Computed values

At the r²SCAN level, hexagonal Al$_{3}$Zr$_{5}$N (No. 193) shows a 11 component of the elastic stiffness tensor in Voigt notation of 233 GPa, a 12 component of the elastic stiffness tensor in Voigt notation of 74.5 GPa, a 13 component of the elastic stiffness tensor in Voigt notation of 74.5 GPa, a 33 component of the elastic stiffness tensor in Voigt notation of 177 GPa and a 44 component of the elastic stiffness tensor in Voigt notation of 83.4 GPa.